Computed values

COOH adsorbed on Ru(0001) precovered with 5.9 Cl per nm², 1.02 nm² cell by rev-vdW-DF2 (remark: this method missed its lab check on clean surfaces) → formation energy relative to H2O(g), CH4(g) and H2(g) 1.32 eV, coverage-induced change in adsorption energy from the clean surface (positive if weaker) 0.30 eV